{"formula": "CaGa2", "case": "(10-10)-oriented slab, thickness: approx. 8 Å", "xc": "PBEsol", "lattice constant a [Å]": 4.430, "cell parameter along the b axis [Å]": 7.206, "avg. NN distance r_NN [Å]": 2.812, "distance between the outermost atomic planes [Å]": 6.633}
{"formula": "dhcp Al", "sg": "P63/mmc", "case": "neutral point defect H_i, 48-atom supercell, referenced to the pure elements", "xc": "r2SCAN", "energy of formation [eV]": 0.8}
{"formula": "In2GaAs2Sb", "sg": "Imm2", "case": "(100) surface, 6.5 Å film", "xc": "PBEsol", "specific surface energy [J/m2]": 0.6}
{"formula": "ZrSiC2", "sg": "R3m", "case": "neutral point defect v_Si, 64-atom supercell, referenced to the pure elements", "xc": "SevenNet-l3i5 (machine-learned potential)", "energy of formation [eV]": 5.2}
{"formula": "ordered Sc0.5Al0.5N", "sg": "P4/mmm", "xc": "HSEsol", "calculated VBM–CBM gap [eV]": 1.7}
{"formula": "B-Ta2O5", "xc": "r2SCAN", "remark": "doubtful: it includes the strain energy of another functional's geometry", "heat of formation [eV per atom]": -3.1, "measured": "Ta2O5 (phase not stated): formation enthalpy = -2047 kJ/mol (298 K)"}
{"formula": "Al6P2SbAs3", "sg": "Cm", "xc": "PBEsol", "remark": "doubtful: it includes the strain energy of another functional's geometry", "mixing enthalpy with respect to Cm Al3PAs2 and Cm Al3PSb2 [meV atom⁻¹]": 12.82}
{"formula": "HfZrNbN3", "sg": "Imm2", "case": "(010) surface plane, 6.7 Å slab", "xc": "PBE", "specific surface energy [J/m2]": 1.4}
{"formula": "zinc-blende Si0.5Ge0.5", "sg": "F-43m", "case": "(110) surface plane, 3.9 Å thick hydrogen-passivated film", "xc": "LDA", "ionisation energy [eV]": 4.9}
{"formula": "SnSi2", "sg": "Imma", "case": "(110) surface plane, 7.7 Å thick hydrogen-passivated film", "xc": "PBE", "CBM depth below vacuum [eV]": 3.4}
{"formula": "monoclinic NbTe2", "sg": "C2/m", "case": "(010) surface, 7.2 Å film", "xc": "rev-vdW-DF2", "E_vac − E_F [eV]": 5.0}
{"formula": "LiRh", "sg": "P-6m2", "xc": "MACE-MPA-0 (machine-learned potential)", "volume [Å^3/atom]": 13}
{"formula": "Sn5SiC6", "sg": "P31m", "xc": "PBEsol", "volume [Å^3/atom]": 15}
{"formula": "ordered Hf0.5ZrTi0.5S3O", "sg": "C2", "xc": "PBEsol", "heat of formation [eV per atom]": -1.7}
{"formula": "Li2NbBiO6", "sg": "R-3", "case": "(11-20) surface, 7.8 Å film", "xc": "BLYP", "CBM depth below vacuum [eV]": 5.8}
{"formula": "ordered Zr0.5Ti0.5Si2", "sg": "F222", "xc": "PBEsol", "density of states within about 0.2 eV of the Fermi energy [states/eV per atom]": 0.358}
{"formula": "HfSeTe", "sg": "P3m1", "case": "2D sheet, layer count 3", "xc": "PBE+D3(BJ)", "remark": "doubtful", "E_vac − E_F [eV]": 4.9}
{"formula": "Ga3YN4", "sg": "P-43m", "xc": "PBE0@PBE", "calculated width of the largest electronic gap close to E_F [eV]": 3.231, "calculated occupied-unoccupied gap [eV]": 3.231}
{"formula": "Ni2Cu3", "sg": "C2/m", "xc": "PBEsol", "lattice constant a [Å]": 8.280, "cell parameter along the b axis [Å]": 2.489, "lattice parameter c [Å]": 6.106, "theoretical density [g/cm^3]": 9.339, "avg. NN distance r_NN [Å]": 2.459, "∠(a, c) of the conventional cell [deg]": 119.5}
{"formula": "PdGa5", "sg": "I4/mcm", "case": "point defect Si_Ga (2-fold site), 1 out of 20", "xc": "r2SCAN", "lattice constant a [Å]": 6.418, "lattice parameter c [Å]": 9.907, "mean distance between the dopant and its 2 nearest neighbours [Å]": 2.429, "ΔV_atom/V_atom [%]": -0.442}
{"formula": "wurtzite ZnS", "sg": "P63mc", "case": "(10-10) surface, 9.8 Å film", "xc": "PBEsol", "CBM depth below vacuum [eV]": 3.7, "measured": "ZnS (phase not stated): electron affinity = 3.9 eV (300 K)"}
{"formula": "ordered Hf0.25Zr0.75S0.5SeTe0.5", "case": "2D sheet", "xc": "PBEsol", "remark": "doubtful", "E_vac − E_F [eV]": 5.1}
{"formula": "Ti3Nb3Al2C4", "sg": "P3m1", "case": "point defect Hg_Al (next to 6 Al and 6 Nb), x_Hg = 25%", "xc": "LDA", "density of states within about 0.4 eV of the Fermi energy [states/eV per atom]": 0.361}
{"formula": "MoReS4", "sg": "Pmmn", "xc": "PBE+D3(BJ)", "heat of formation [eV per atom]": -0.7}